Relaxed structures from a DFT study of these cases:
- MoO2Cl2 adsorbed on Si(100)-(2×1), with one NH2 and one H on each dimer, and every NH2 on the same side of the row
- the reaction N-H* + MoO2Cl2 → N-MoOCl2(OH)* on Si(100)-(2×1), with one NH2 and one H on each dimer, and every NH2 on the same side of the row
- the reaction N-H* + MoO2Cl2 → N-MoO2Cl* + HCl on Si(100)-(2×1), with one NH2 and one H on each dimer, and every NH2 on the same side of the row
- the reaction MoO2Cl2 → MoOCl2* + O* on Si(100)-(2×1), with one NH2 and one H on each dimer, and every NH2 on the same side of the row
- the reaction Si-H* + MoO2Cl2 → Si-(MoO2Cl2·H)* on Si(100)-(2×1), with one NH2 and one H on each dimer, and every NH2 on the same side of the row

They can include metastable forms and reference structures, such as a clean host or a free molecule. Learned potentials proposed many of the starting structures, and made any amorphous part.

A slab (Cl2H28MoN4O2Si56), relaxed in r2SCAN+rVV10 with the first 32 atoms held:
93
Lattice="10.8715 0 0 0 10.8715 0 0 0 30" pbc="T T F"
H 0.806 0.806 6.006
H 6.239 0.804 6
H 1.912 1.912 6.006
H 7.35 1.914 6
H 3.524 3.524 6.006
H 8.957 3.522 6
H 4.63 4.63 6.006
H 10.068 4.632 6
H 0.804 6.239 6
H 6.242 6.242 6.006
H 7.348 7.348 6.006
H 1.914 7.35 6
H 3.522 8.957 6
H 8.959 8.959 6.006
H 4.632 10.068 6
H 10.066 10.066 6.006
Si 0 0 6.928
Si 5.436 0 6.928
Si 2.718 2.718 6.928
Si 8.154 2.718 6.928
Si 0 5.436 6.928
Si 5.436 5.436 6.928
Si 2.718 8.154 6.928
Si 8.154 8.154 6.928
Si 4.077 1.359 8.287
Si 9.513 1.359 8.287
Si 1.359 4.077 8.287
Si 6.795 4.077 8.287
Si 4.077 6.795 8.287
Si 9.513 6.795 8.287
Si 1.359 9.513 8.287
Si 6.795 9.513 8.287
Si 8.128 0.022 9.642
Si 5.453 2.697 9.645
Si 10.851 2.743 9.643
Si 8.18 5.412 9.643
Si 2.693 5.457 9.644
Si 0.024 8.127 9.643
Si 5.415 8.18 9.642
Si 2.74 10.854 9.645
Si 1.365 1.371 10.925
Si 4.065 4.071 10.925
Si 6.799 6.798 10.913
Si 9.51 9.509 10.913
Si 6.79 1.356 11.08
Si 9.519 4.078 11.084
Si 1.358 6.789 11.085
Si 4.08 9.517 11.08
Si 10.87 0.001 12.217
Si 5.435 5.438 12.217
Si 8.165 8.142 12.241
Si 2.715 2.721 12.269
Si 5.434 0.002 12.49
Si 8.156 2.71 12.469
Si 0.014 5.422 12.495
Si 2.726 8.151 12.47
Si 9.583 1.273 13.716
Si 6.721 4.151 13.693
Si 4.163 6.724 13.716
Si 9.451 6.857 13.736
Si 6.874 9.433 13.723
Si 1.285 9.587 13.693
Si 4.008 1.428 13.756
Si 1.433 4.002 13.778
Si 2.198 0.492 14.936
Si 4.944 3.238 14.936
Si 7.658 5.912 14.938
Si 5.971 7.639 14.947
Si 10.395 8.65 14.939
Si 8.667 10.337 14.947
Si 0.483 2.181 14.982
Si 3.254 4.952 14.982
H 2.514 0.093 16.34
H 5.343 2.922 16.34
H 8.01 5.458 16.315
H 10.848 8.298 16.315
H 7.614 0.74 16.605
N 10.853 2.379 16.636
N 3.057 5.45 16.637
N 5.547 8.136 16.609
H 4.695 8.693 16.604
N 8.171 10.759 16.609
H 10.137 3.06 16.85
H 2.369 6.159 16.856
H 8.985 0.097 17.186
H 5.339 7.322 17.186
Cl 5.238 0.197 17.404
H 0.69 2.395 17.355
H 3.053 4.74 17.356
Cl 8.395 7.911 17.911
Mo 6.778 9.529 18.324
O 5.738 8.683 19.344
O 7.622 10.57 19.344

A slab (Cl2H28MoN4O2Si56), relaxed in r2SCAN+rVV10 with the first 32 atoms held:
93
Lattice="10.8715 0 0 0 10.8715 0 0 0 30" pbc="T T F"
H 0.806 0.806 6.006
H 6.239 0.804 6
H 1.912 1.912 6.006
H 7.35 1.914 6
H 3.524 3.524 6.006
H 8.957 3.522 6
H 4.63 4.63 6.006
H 10.068 4.632 6
H 0.804 6.239 6
H 6.242 6.242 6.006
H 7.348 7.348 6.006
H 1.914 7.35 6
H 3.522 8.957 6
H 8.959 8.959 6.006
H 4.632 10.068 6
H 10.066 10.066 6.006
Si 0 0 6.928
Si 5.436 0 6.928
Si 2.718 2.718 6.928
Si 8.154 2.718 6.928
Si 0 5.436 6.928
Si 5.436 5.436 6.928
Si 2.718 8.154 6.928
Si 8.154 8.154 6.928
Si 4.077 1.359 8.287
Si 9.513 1.359 8.287
Si 1.359 4.077 8.287
Si 6.795 4.077 8.287
Si 4.077 6.795 8.287
Si 9.513 6.795 8.287
Si 1.359 9.513 8.287
Si 6.795 9.513 8.287
Si 8.132 0.024 9.643
Si 5.462 2.694 9.648
Si 10.854 2.739 9.641
Si 8.163 5.419 9.642
Si 2.698 5.46 9.642
Si 0.02 8.137 9.646
Si 5.416 8.168 9.648
Si 2.74 10.851 9.639
Si 1.362 1.356 10.922
Si 4.084 4.084 10.922
Si 6.785 6.785 10.947
Si 9.509 9.518 10.926
Si 6.798 1.354 11.087
Si 9.502 4.077 11.056
Si 1.364 6.799 11.075
Si 4.079 9.517 11.068
Si 0.006 0.001 12.248
Si 2.738 2.713 12.23
Si 8.147 8.162 12.245
Si 5.431 5.414 12.283
Si 10.844 5.447 12.442
Si 8.174 2.712 12.472
Si 2.722 8.168 12.468
Si 5.448 10.849 12.478
Si 9.596 1.286 13.741
Si 4.011 1.411 13.709
Si 1.35 3.953 13.656
Si 6.772 4.141 13.746
Si 4.184 6.789 13.736
Si 9.44 6.876 13.716
Si 1.293 9.588 13.732
Si 6.874 9.433 13.757
Si 2.218 0.51 14.942
Si 2.917 5.172 14.852
Si 10.365 8.663 14.943
Si 0.492 2.21 15.006
Si 5.184 2.975 15.018
Si 7.693 5.93 14.972
Si 6 7.648 15.048
Si 8.665 10.387 14.994
O 4.01 4.09 15.609
H 5.734 2.289 16.213
H 2.612 0.134 16.335
H 8.156 5.568 16.338
H 10.745 8.271 16.337
N 2.195 5.784 16.374
H 1.242 5.466 16.549
N 8.386 0.035 16.625
N 0.022 2.727 16.588
H 2.248 6.772 16.627
N 5.756 8.088 16.692
H 7.775 0.831 16.761
H 5.142 8.855 16.93
H 10.133 2.207 17.011
H 0.757 2.849 17.278
H 8.145 10.192 17.301
H 5.676 7.357 17.391
Mo 3.509 4.619 17.687
Cl 5.852 4.611 17.925
O 2.668 3.418 18.466
Cl 3.452 6.591 18.968

A slab (Cl2H28MoN4O2Si56), relaxed in r2SCAN+rVV10 with the first 32 atoms held:
93
Lattice="10.8715 0 0 0 10.8715 0 0 0 30" pbc="T T F"
H 0.806 0.806 6.006
H 6.239 0.804 6
H 1.912 1.912 6.006
H 7.35 1.914 6
H 3.524 3.524 6.006
H 8.957 3.522 6
H 4.63 4.63 6.006
H 10.068 4.632 6
H 0.804 6.239 6
H 6.242 6.242 6.006
H 7.348 7.348 6.006
H 1.914 7.35 6
H 3.522 8.957 6
H 8.959 8.959 6.006
H 4.632 10.068 6
H 10.066 10.066 6.006
Si 0 0 6.928
Si 5.436 0 6.928
Si 2.718 2.718 6.928
Si 8.154 2.718 6.928
Si 0 5.436 6.928
Si 5.436 5.436 6.928
Si 2.718 8.154 6.928
Si 8.154 8.154 6.928
Si 4.077 1.359 8.287
Si 9.513 1.359 8.287
Si 1.359 4.077 8.287
Si 6.795 4.077 8.287
Si 4.077 6.795 8.287
Si 9.513 6.795 8.287
Si 1.359 9.513 8.287
Si 6.795 9.513 8.287
Si 8.13 0.024 9.642
Si 5.453 2.695 9.643
Si 10.85 2.741 9.645
Si 8.18 5.417 9.645
Si 2.693 5.458 9.641
Si 0.018 8.128 9.643
Si 5.416 8.177 9.644
Si 2.744 10.852 9.644
Si 1.368 1.367 10.922
Si 4.066 4.073 10.92
Si 6.803 6.802 10.923
Si 9.503 9.506 10.918
Si 6.793 1.36 11.076
Si 9.521 4.082 11.084
Si 1.348 6.784 11.077
Si 4.084 9.518 11.081
Si 5.449 5.419 12.216
Si 0.015 10.855 12.216
Si 2.708 2.73 12.264
Si 8.154 8.158 12.262
Si 5.45 0 12.487
Si 8.153 2.722 12.467
Si 0.006 5.427 12.502
Si 2.72 8.141 12.453
Si 9.585 1.273 13.683
Si 4.021 1.44 13.723
Si 6.73 4.151 13.724
Si 4.158 6.713 13.674
Si 9.436 6.853 13.74
Si 1.294 9.561 13.706
Si 1.446 4.029 13.792
Si 6.873 9.454 13.764
Si 2.234 0.477 14.906
Si 0.518 2.164 14.898
Si 7.608 5.973 14.922
Si 5.882 7.673 14.948
Si 10.382 8.64 14.937
Si 4.944 3.227 14.95
Si 3.275 4.97 14.989
Si 8.708 10.373 14.971
O 10.748 5.067 16.077
H 2.553 0.143 16.331
H 5.326 2.842 16.345
H 7.926 5.608 16.331
H 10.765 8.295 16.343
N 5.259 8.122 16.498
N 8.546 0.039 16.626
N 3.067 5.566 16.612
N 0.006 2.363 16.651
H 2.396 6.322 16.7
H 7.855 0.746 16.844
H 10.11 1.702 16.822
H 4.721 7.405 16.974
H 5.857 8.61 17.148
H 0.768 2.049 17.249
H 2.86 4.889 17.336
H 8.559 10.211 17.356
Mo 10.384 4.402 17.594
Cl 8.411 3.216 18.05
O 0.952 4.132 18.44
Cl 9.563 6.233 18.718

A slab (Cl2H28MoN4O2Si56), relaxed in r2SCAN+rVV10 with the first 32 atoms held:
93
Lattice="10.8715 0 0 0 10.8715 0 0 0 30" pbc="T T F"
H 0.806 0.806 6.006
H 6.239 0.804 6
H 1.912 1.912 6.006
H 7.35 1.914 6
H 3.524 3.524 6.006
H 8.957 3.522 6
H 4.63 4.63 6.006
H 10.068 4.632 6
H 0.804 6.239 6
H 6.242 6.242 6.006
H 7.348 7.348 6.006
H 1.914 7.35 6
H 3.522 8.957 6
H 8.959 8.959 6.006
H 4.632 10.068 6
H 10.066 10.066 6.006
Si 0 0 6.928
Si 5.436 0 6.928
Si 2.718 2.718 6.928
Si 8.154 2.718 6.928
Si 0 5.436 6.928
Si 5.436 5.436 6.928
Si 2.718 8.154 6.928
Si 8.154 8.154 6.928
Si 4.077 1.359 8.287
Si 9.513 1.359 8.287
Si 1.359 4.077 8.287
Si 6.795 4.077 8.287
Si 4.077 6.795 8.287
Si 9.513 6.795 8.287
Si 1.359 9.513 8.287
Si 6.795 9.513 8.287
Si 8.13 0.022 9.644
Si 5.456 2.694 9.648
Si 10.859 2.739 9.647
Si 8.174 5.417 9.64
Si 2.692 5.457 9.644
Si 0.018 8.132 9.645
Si 5.416 8.172 9.64
Si 2.738 10.86 9.641
Si 1.373 1.368 10.941
Si 4.068 4.073 10.926
Si 6.797 6.796 10.925
Si 9.506 9.511 10.923
Si 6.795 1.355 11.085
Si 9.512 4.078 11.067
Si 1.354 6.791 11.079
Si 4.08 9.52 11.058
Si 5.437 5.425 12.233
Si 0.003 10.868 12.231
Si 2.741 2.717 12.285
Si 8.151 8.153 12.254
Si 2.71 8.178 12.445
Si 8.171 2.714 12.467
Si 10.854 5.436 12.476
Si 5.446 10.846 12.474
Si 9.606 1.288 13.718
Si 4.014 1.373 13.746
Si 1.376 3.977 13.737
Si 6.745 4.153 13.704
Si 4.206 6.813 13.67
Si 9.432 6.866 13.742
Si 1.288 9.593 13.717
Si 6.883 9.446 13.755
Si 3.002 5.228 14.862
Si 10.37 8.666 14.94
Si 2.205 0.488 14.971
Si 0.472 2.202 15.032
Si 5.2 2.955 15.004
Si 7.646 5.931 14.962
Si 5.972 7.67 15.018
Si 8.681 10.398 14.984
O 4.088 4.128 15.609
H 5.911 2.394 16.177
H 2.575 0.023 16.337
H 10.758 8.29 16.337
H 8.017 5.535 16.353
N 2.378 5.915 16.393
N 8.417 0.047 16.62
N 10.721 2.662 16.564
H 1.39 5.837 16.642
H 2.671 6.871 16.581
N 5.627 8.108 16.644
H 7.766 0.807 16.77
H 5.237 9.003 16.895
H 10.102 1.988 17.002
H 0.445 3.089 17.268
H 8.254 10.203 17.318
H 5.52 7.42 17.378
Mo 3.597 4.623 17.688
Cl 3.73 2.291 17.954
O 4.766 5.511 18.465
Cl 1.614 4.575 18.956

A slab (Cl2H28MoN4O2Si56), relaxed in r2SCAN+rVV10 with the first 32 atoms held:
93
Lattice="10.8715 0 0 0 10.8715 0 0 0 30" pbc="T T F"
H 0.806 0.806 6.006
H 6.239 0.804 6
H 1.912 1.912 6.006
H 7.35 1.914 6
H 3.524 3.524 6.006
H 8.957 3.522 6
H 4.63 4.63 6.006
H 10.068 4.632 6
H 0.804 6.239 6
H 6.242 6.242 6.006
H 7.348 7.348 6.006
H 1.914 7.35 6
H 3.522 8.957 6
H 8.959 8.959 6.006
H 4.632 10.068 6
H 10.066 10.066 6.006
Si 0 0 6.928
Si 5.436 0 6.928
Si 2.718 2.718 6.928
Si 8.154 2.718 6.928
Si 0 5.436 6.928
Si 5.436 5.436 6.928
Si 2.718 8.154 6.928
Si 8.154 8.154 6.928
Si 4.077 1.359 8.287
Si 9.513 1.359 8.287
Si 1.359 4.077 8.287
Si 6.795 4.077 8.287
Si 4.077 6.795 8.287
Si 9.513 6.795 8.287
Si 1.359 9.513 8.287
Si 6.795 9.513 8.287
Si 8.134 0.024 9.643
Si 5.458 2.7 9.644
Si 10.847 2.74 9.643
Si 8.17 5.416 9.644
Si 2.695 5.463 9.645
Si 0.027 8.13 9.643
Si 5.41 8.176 9.646
Si 2.742 10.844 9.642
Si 1.36 1.354 10.912
Si 4.083 4.09 10.921
Si 6.785 6.79 10.926
Si 9.516 9.51 10.916
Si 6.795 1.36 11.077
Si 9.511 4.081 11.077
Si 1.366 6.803 11.088
Si 4.069 9.504 11.088
Si 2.727 2.713 12.216
Si 8.157 8.148 12.226
Si 0.018 10.854 12.237
Si 5.427 5.444 12.267
Si 8.152 2.722 12.476
Si -0.001 5.442 12.471
Si 2.726 8.143 12.512
Si 5.437 10.866 12.466
Si 9.588 1.276 13.701
Si 4.004 1.427 13.704
Si 1.439 4.004 13.695
Si 6.726 4.148 13.739
Si 9.446 6.878 13.722
Si 6.869 9.436 13.705
Si 4.151 6.718 13.791
Si 1.287 9.581 13.758
Si 0.518 2.197 14.898
Si 4.934 3.203 14.938
Si 7.664 5.94 14.943
Si 8.652 10.376 14.935
Si 2.235 0.507 14.957
Si 3.206 4.885 14.987
Si 5.979 7.666 14.991
Si 10.352 8.663 14.971
H 2.688 0.182 16.339
H 5.297 2.812 16.337
H 8.049 5.573 16.342
H 10.698 8.233 16.357
H 7.525 0.819 16.548
H 10.118 3.381 16.527
N 8.22 0.077 16.555
N 10.863 2.686 16.553
N 2.669 5.065 16.637
N 5.786 8.179 16.64
H 1.995 5.792 16.84
H 5.111 8.901 16.854
O 0.106 0.027 17.003
H 0.765 3.124 17.057
H 7.848 10.207 17.145
H 3.368 5.048 17.367
H 5.789 7.484 17.373
Mo 10.093 1.054 18.044
Cl 8.34 2.727 18.084
O 0.353 1.696 19.108
Cl 9.016 10.497 19.505

A slab (H28N4Si56), relaxed in r2SCAN+rVV10 with the first 32 atoms held:
88
Lattice="10.8715 0 0 0 10.8715 0 0 0 30" pbc="T T F"
H 0.806 0.806 6.006
H 6.239 0.804 6
H 1.912 1.912 6.006
H 7.35 1.914 6
H 3.524 3.524 6.006
H 8.957 3.522 6
H 4.63 4.63 6.006
H 10.068 4.632 6
H 0.804 6.239 6
H 6.242 6.242 6.006
H 7.348 7.348 6.006
H 1.914 7.35 6
H 3.522 8.957 6
H 8.959 8.959 6.006
H 4.632 10.068 6
H 10.066 10.066 6.006
Si 0 0 6.928
Si 5.436 0 6.928
Si 2.718 2.718 6.928
Si 8.154 2.718 6.928
Si 0 5.436 6.928
Si 5.436 5.436 6.928
Si 2.718 8.154 6.928
Si 8.154 8.154 6.928
Si 4.077 1.359 8.287
Si 9.513 1.359 8.287
Si 1.359 4.077 8.287
Si 6.795 4.077 8.287
Si 4.077 6.795 8.287
Si 9.513 6.795 8.287
Si 1.359 9.513 8.287
Si 6.795 9.513 8.287
Si 8.132 0.024 9.643
Si 5.458 2.699 9.644
Si 10.848 2.741 9.644
Si 8.173 5.415 9.644
Si 2.695 5.459 9.644
Si 0.025 8.131 9.643
Si 5.413 8.176 9.645
Si 2.742 10.846 9.642
Si 1.36 1.357 10.916
Si 4.079 4.082 10.923
Si 6.791 6.794 10.924
Si 9.514 9.513 10.917
Si 6.794 1.361 11.079
Si 9.51 4.079 11.081
Si 1.362 6.797 11.082
Si 4.074 9.509 11.084
Si 2.726 2.71 12.23
Si 8.161 8.149 12.234
Si 0.008 10.865 12.236
Si 5.431 5.441 12.253
Si 8.155 2.716 12.48
Si 0.003 5.436 12.476
Si 2.727 8.141 12.49
Si 5.443 10.865 12.474
Si 9.596 1.288 13.717
Si 4.006 1.419 13.72
Si 1.434 3.997 13.708
Si 6.725 4.15 13.73
Si 9.446 6.867 13.728
Si 6.885 9.447 13.716
Si 1.293 9.58 13.725
Si 4.154 6.722 13.762
Si 2.2 0.515 14.929
Si 4.928 3.216 14.933
Si 7.653 5.942 14.944
Si 10.363 8.667 14.939
Si 0.486 2.24 14.959
Si 3.205 4.906 14.968
Si 5.97 7.671 14.968
Si 8.667 10.391 14.964
H 2.584 0.138 16.328
H 5.298 2.845 16.339
H 8.018 5.576 16.349
H 10.74 8.288 16.34
N 10.836 2.785 16.518
N 8.347 0.039 16.599
N 2.681 5.141 16.621
N 5.728 8.194 16.619
H 7.841 0.912 16.688
H 1.984 5.857 16.78
H 5.084 8.962 16.76
H 10.363 2.112 17.107
H 0.632 3.329 17.051
H 7.907 10.219 17.195
H 3.4 5.215 17.329
H 5.548 7.48 17.311

A slab (H28N4Si56), relaxed in r2SCAN+rVV10 with the first 32 atoms held:
88
Lattice="10.8715 0 0 0 10.8715 0 0 0 30" pbc="T T F"
H 0.806 0.806 6.006
H 6.239 0.804 6
H 1.912 1.912 6.006
H 7.35 1.914 6
H 3.524 3.524 6.006
H 8.957 3.522 6
H 4.63 4.63 6.006
H 10.068 4.632 6
H 0.804 6.239 6
H 6.242 6.242 6.006
H 7.348 7.348 6.006
H 1.914 7.35 6
H 3.522 8.957 6
H 8.959 8.959 6.006
H 4.632 10.068 6
H 10.066 10.066 6.006
Si 0 0 6.928
Si 5.436 0 6.928
Si 2.718 2.718 6.928
Si 8.154 2.718 6.928
Si 0 5.436 6.928
Si 5.436 5.436 6.928
Si 2.718 8.154 6.928
Si 8.154 8.154 6.928
Si 4.077 1.359 8.287
Si 9.513 1.359 8.287
Si 1.359 4.077 8.287
Si 6.795 4.077 8.287
Si 4.077 6.795 8.287
Si 9.513 6.795 8.287
Si 1.359 9.513 8.287
Si 6.795 9.513 8.287
Si 8.131 0.023 9.644
Si 5.458 2.694 9.642
Si 10.849 2.742 9.644
Si 8.175 5.417 9.644
Si 2.695 5.458 9.643
Si 0.02 8.132 9.644
Si 5.413 8.177 9.645
Si 2.743 10.848 9.642
Si 1.362 1.358 10.916
Si 4.077 4.076 10.918
Si 6.796 6.798 10.924
Si 9.508 9.511 10.922
Si 6.792 1.357 11.081
Si 9.511 4.08 11.082
Si 1.358 6.795 11.08
Si 4.079 9.515 11.084
Si 2.726 2.71 12.235
Si 5.44 5.43 12.235
Si 0.01 10.864 12.231
Si 8.15 8.158 12.25
Si 8.154 2.715 12.477
Si 0.002 5.435 12.481
Si 2.724 8.147 12.476
Si 5.447 10.863 12.487
Si 9.594 1.285 13.708
Si 4.011 1.425 13.724
Si 1.432 3.993 13.718
Si 6.723 4.144 13.728
Si 4.144 6.706 13.72
Si 9.441 6.866 13.73
Si 1.297 9.582 13.722
Si 6.868 9.437 13.755
Si 2.206 0.515 14.927
Si 4.924 3.226 14.941
Si 7.65 5.938 14.944
Si 10.367 8.665 14.937
Si 0.48 2.23 14.961
Si 3.2 4.921 14.966
Si 5.922 7.624 14.967
Si 8.675 10.39 14.965
H 2.587 0.131 16.326
H 5.304 2.846 16.34
H 8.018 5.574 16.348
H 10.739 8.29 16.341
N 10.816 2.753 16.523
N 8.418 0.07 16.607
N 2.673 5.239 16.6
N 5.408 7.873 16.619
H 7.775 0.847 16.71
H 1.8 5.746 16.682
H 4.662 8.542 16.766
H 10.284 2.083 17.064
H 0.626 3.227 17.102
H 3.36 5.675 17.203
H 6.126 8.018 17.315
H 8.186 10.237 17.295

A slab (H28N4Si56), relaxed in r2SCAN+rVV10 with the first 32 atoms held:
88
Lattice="10.8715 0 0 0 10.8715 0 0 0 30" pbc="T T F"
H 0.806 0.806 6.005
H 6.239 0.804 6
H 1.912 1.912 6.005
H 7.35 1.914 6
H 3.524 3.524 6.005
H 8.957 3.522 6
H 4.63 4.63 6.005
H 10.068 4.632 6
H 0.804 6.239 6
H 6.242 6.242 6.005
H 7.348 7.348 6.005
H 1.914 7.35 6
H 3.522 8.957 6
H 8.959 8.959 6.005
H 4.632 10.068 6
H 10.066 10.066 6.005
Si 0 0 6.928
Si 5.436 0 6.928
Si 2.718 2.718 6.928
Si 8.154 2.718 6.928
Si 0 5.436 6.928
Si 5.436 5.436 6.928
Si 2.718 8.154 6.928
Si 8.154 8.154 6.928
Si 4.077 1.359 8.287
Si 9.513 1.359 8.287
Si 1.359 4.077 8.287
Si 6.795 4.077 8.287
Si 4.077 6.795 8.287
Si 9.513 6.795 8.287
Si 1.359 9.513 8.287
Si 6.795 9.513 8.287
Si 8.131 0.023 9.643
Si 5.457 2.698 9.643
Si 10.848 2.741 9.644
Si 8.173 5.415 9.644
Si 2.695 5.459 9.644
Si 0.024 8.131 9.642
Si 5.412 8.176 9.645
Si 2.741 10.846 9.642
Si 1.359 1.356 10.915
Si 4.079 4.082 10.923
Si 6.791 6.793 10.924
Si 9.514 9.512 10.917
Si 6.794 1.361 11.078
Si 9.51 4.079 11.08
Si 1.362 6.797 11.081
Si 4.074 9.509 11.084
Si 2.726 2.708 12.23
Si 8.16 8.149 12.233
Si 0.008 10.865 12.235
Si 5.43 5.441 12.253
Si 8.154 2.716 12.48
Si 0.003 5.436 12.475
Si 2.727 8.141 12.49
Si 5.442 10.865 12.474
Si 9.596 1.288 13.717
Si 4.007 1.42 13.721
Si 1.433 3.995 13.707
Si 6.725 4.149 13.73
Si 9.446 6.867 13.727
Si 6.885 9.446 13.716
Si 1.293 9.58 13.725
Si 4.153 6.722 13.763
Si 2.201 0.515 14.928
Si 4.927 3.218 14.934
Si 7.653 5.941 14.943
Si 10.362 8.667 14.94
Si 0.486 2.239 14.959
Si 3.202 4.906 14.967
Si 5.971 7.67 14.967
Si 8.666 10.391 14.964
H 2.583 0.138 16.328
H 5.296 2.847 16.34
H 8.018 5.576 16.347
H 10.738 8.288 16.34
N 10.836 2.778 16.52
N 8.346 0.039 16.6
N 2.664 5.14 16.616
N 5.734 8.185 16.622
H 7.84 0.912 16.689
H 1.919 5.811 16.756
H 5.078 8.941 16.775
H 10.357 2.104 17.102
H 0.634 3.312 17.06
H 7.907 10.218 17.196
H 3.375 5.285 17.32
H 5.583 7.467 17.317

A slab (ClH27MoN4O2Si56), relaxed in r2SCAN+rVV10 with the first 32 atoms held:
91
Lattice="10.8715 0 0 0 10.8715 0 0 0 30" pbc="T T F"
H 0.806 0.806 6.005
H 6.239 0.804 6
H 1.912 1.912 6.005
H 7.35 1.914 6
H 3.524 3.524 6.005
H 8.957 3.522 6
H 4.63 4.63 6.005
H 10.068 4.632 6
H 0.804 6.239 6
H 6.242 6.242 6.005
H 7.348 7.348 6.005
H 1.914 7.35 6
H 3.522 8.957 6
H 8.959 8.959 6.005
H 4.632 10.068 6
H 10.066 10.066 6.005
Si 0 0 6.928
Si 5.436 0 6.928
Si 2.718 2.718 6.928
Si 8.154 2.718 6.928
Si 0 5.436 6.928
Si 5.436 5.436 6.928
Si 2.718 8.154 6.928
Si 8.154 8.154 6.928
Si 4.077 1.359 8.287
Si 9.513 1.359 8.287
Si 1.359 4.077 8.287
Si 6.795 4.077 8.287
Si 4.077 6.795 8.287
Si 9.513 6.795 8.287
Si 1.359 9.513 8.287
Si 6.795 9.513 8.287
Si 8.131 0.025 9.646
Si 5.467 2.693 9.64
Si 10.845 2.741 9.643
Si 8.168 5.417 9.647
Si 2.695 5.459 9.641
Si 0.017 8.139 9.645
Si 5.415 8.174 9.646
Si 2.743 10.842 9.64
Si 1.356 1.349 10.907
Si 4.093 4.083 10.906
Si 6.79 6.796 10.934
Si 9.507 9.519 10.931
Si 6.8 1.361 11.088
Si 9.499 4.071 11.079
Si 1.356 6.799 11.073
Si 4.083 9.513 11.084
Si 2.747 2.696 12.193
Si 10.87 0.01 12.25
Si 5.434 5.429 12.256
Si 8.148 8.159 12.252
Si 8.15 2.72 12.503
Si 10.861 5.436 12.458
Si 2.724 8.144 12.474
Si 5.457 10.86 12.485
Si 1.447 3.99 13.639
Si 4.021 1.43 13.708
Si 4.13 6.708 13.744
Si 9.435 6.856 13.726
Si 1.292 9.575 13.714
Si 9.572 1.282 13.761
Si 6.718 4.15 13.759
Si 6.87 9.436 13.761
Si 2.235 0.492 14.917
Si 0.546 2.213 14.896
Si 3.177 4.893 14.95
Si 10.382 8.638 14.933
Si 4.916 3.22 14.953
Si 7.637 5.956 14.955
Si 5.914 7.635 14.976
Si 8.686 10.348 15
H 2.594 0.147 16.328
H 10.764 8.262 16.332
H 5.25 2.837 16.358
H 8.002 5.649 16.368
N 0.296 2.835 16.536
O 8.241 2.929 16.598
N 2.555 5.095 16.582
N 5.421 7.875 16.629
H 1.799 5.765 16.678
N 8.473 10.796 16.656
H 1.088 3.437 16.813
H 4.657 8.512 16.807
H 7.824 0.662 16.891
H 3.249 5.305 17.29
H 6.142 8.01 17.324
H 8.52 10.1 17.385
Mo 9.607 3.118 17.595
O 9.699 4.707 18.166
Cl 9.535 1.738 19.411

A slab (H28N4Si56), relaxed in r2SCAN+rVV10 with the first 32 atoms held:
88
Lattice="10.8715 0 0 0 10.8715 0 0 0 30" pbc="T T F"
H 0.806 0.806 6.006
H 6.239 0.804 6
H 1.912 1.912 6.006
H 7.35 1.914 6
H 3.524 3.524 6.006
H 8.957 3.522 6
H 4.63 4.63 6.006
H 10.068 4.632 6
H 0.804 6.239 6
H 6.242 6.242 6.006
H 7.348 7.348 6.006
H 1.914 7.35 6
H 3.522 8.957 6
H 8.959 8.959 6.006
H 4.632 10.068 6
H 10.066 10.066 6.006
Si 0 0 6.928
Si 5.436 0 6.928
Si 2.718 2.718 6.928
Si 8.154 2.718 6.928
Si 0 5.436 6.928
Si 5.436 5.436 6.928
Si 2.718 8.154 6.928
Si 8.154 8.154 6.928
Si 4.077 1.359 8.287
Si 9.513 1.359 8.287
Si 1.359 4.077 8.287
Si 6.795 4.077 8.287
Si 4.077 6.795 8.287
Si 9.513 6.795 8.287
Si 1.359 9.513 8.287
Si 6.795 9.513 8.287
Si 8.131 0.023 9.644
Si 5.459 2.697 9.644
Si 10.849 2.741 9.643
Si 8.172 5.415 9.644
Si 2.696 5.46 9.645
Si 0.024 8.132 9.643
Si 5.412 8.177 9.645
Si 2.741 10.847 9.642
Si 1.358 1.355 10.915
Si 4.08 4.081 10.921
Si 6.791 6.794 10.925
Si 9.514 9.513 10.919
Si 6.793 1.359 11.081
Si 9.51 4.079 11.078
Si 1.363 6.8 11.083
Si 4.074 9.511 11.083
Si 2.729 2.704 12.227
Si 8.16 8.15 12.236
Si 0.005 10.868 12.238
Si 5.434 5.438 12.252
Si 8.16 2.713 12.477
Si 0.003 5.435 12.472
Si 2.725 8.151 12.492
Si 5.44 10.863 12.479
Si 9.602 1.294 13.724
Si 4.012 1.428 13.726
Si 1.442 3.999 13.696
Si 6.724 4.139 13.725
Si 9.452 6.869 13.726
Si 6.886 9.447 13.723
Si 1.287 9.584 13.732
Si 4.16 6.731 13.756
Si 2.209 0.513 14.939
Si 4.917 3.236 14.933
Si 7.658 5.933 14.929
Si 10.362 8.665 14.949
Si 0.519 2.241 14.961
Si 3.185 4.949 14.957
Si 5.977 7.663 14.973
Si 8.671 10.391 14.965
H 2.585 0.139 16.341
H 5.294 2.858 16.335
H 8.027 5.564 16.336
H 10.73 8.292 16.349
N 2.577 5.424 16.507
N 8.349 0.027 16.604
N 0.216 2.776 16.598
N 5.744 8.144 16.636
H 7.845 0.899 16.701
H 10.512 3.607 16.678
H 5.074 8.878 16.828
H 2.07 4.73 17.043
H 3.135 6.013 17.108
H 10.717 2.069 17.222
H 7.909 10.202 17.193
H 5.669 7.419 17.335
